Computed values

Compound, Symmetry, Case, Functional, E_surf of the energetically preferred (100) termination in the B-rich limit [J m-2], Work function of the most stable (100) termination in the B-rich limit [eV]
CaB6, Pm-3m, "face: (1 0 0), rich: B", DFT (r2SCAN), 2.37, 3.69